First-principles data

- Pd3PtSi4 (P4mm): DFT (PBEsol) (remark: doubtful: it includes the strain energy of another functional's geometry) formation energy -0.59 eV/atom